Computed values

amorphous antimony-tellurium-selenium (56 at.% Sb, 28 at.% Te and 16 at.% Se)
functional: r²SCAN with HSE06's shift
remark: a learned potential made the glass; this method failed a lab check: Tauc gap, between like materials
calculated Tauc gap: 0.559 eV

Ba2LaTaO6 (space group C2/m, no. 12), antisite Ba on the La sublattice (Ba_La), at the chemical potential limit most favorable to the defect
functional: r²SCAN with HSE06 band edges
defect formation energy at the valence band maximum (q = 0): 1.21 eV
defect formation energy at the valence band maximum (q = -1): 2.19 eV

MgIn8Sn2 (space group C2/m, no. 12)
functional: r²SCAN
energy above the ground-state hull: 96 meV per atom

berndtite (tin disulfide) (space group P-3m1, no. 164), Nb substitutional on Sn (Nb_Sn), at the chemical potential limit most favorable to the defect
functional: r²SCAN+rVV10 with HSE06 band edges
remark: further charges may be stable
defect formation energy at the valence band maximum (q = -1): 2.77 eV

thermessaite (K2Al(SO4)F3), T = 300 K
functional: r²SCAN
median phonon lifetime (heat-carrying modes): 1.3 ps

Y2RhAuC (space group P4/mmm, no. 123)
functional: r²SCAN
EFG Vzz (Au): -7.00 ×10²¹ V/m²
Au-site field-gradient asymmetry parameter: 0.00

a-Al3NO3, interstitial Ag atom (Ag_i)
functional: HSE06
remark: this method failed its lab check in oxides; a learned potential made the glass; the carrier often lies away from the defect
σ of ε(+2/+1) − E_VBM over sites: 0.31 eV

BaPd3Pt2 (space group P6/mmm)
functional: r²SCAN
Pd-site field-gradient asymmetry parameter: 0.31

CrRuAs2 (space group Pmn21, no. 31)
functional: r²SCAN + SOC
orbital moment μL of Cr for spins parallel to the a axis: 0.015 μB
orbital moment μL of Ru for spins parallel to the a axis: 0.010 μB
orbital moment of Cr for c-axis magnetisation: 0.009 μB

ilmenite-type magnesium metastannate, Mn substitutional on Sn (Mn_Sn), at the chemical potential limit most favorable to the defect
functional: r²SCAN with HSE06 band edges
midgap formation energy: 0.53 eV

MgCoP (space group P4/nmm, no. 129)
functional: r²SCAN + SOC
orbital moment of Co for c-axis magnetisation: 0.024 μB
orbital moment of P for c-axis magnetisation: 0.003 μB
orbital moment μL of Co for spins parallel to the a axis: 0.014 μB
orbital moment μL of P for spins parallel to the a axis: 0.003 μB

Li3BN2 (space group P21/c), interstitial B, in the growth that favours it most
functional: r²SCAN with HSE06 band edges
remark: further charges may be stable
midgap formation energy: 3.44 eV